Simulation summary

Crystal & Case & Functional & Remark & Segregation energy at the most favorable segregation site, referenced to the lowest-energy bulk Cu site (negative means segregation is favorable) [eV] \\
\hline
S at the Σ11 STGB (boundary plane (332), tilt axis [1-10]) in fcc Cu & 0.83 at/nm² of solute & PBEsol & the same calculation in r2SCAN missed its lab check & -0.63 \\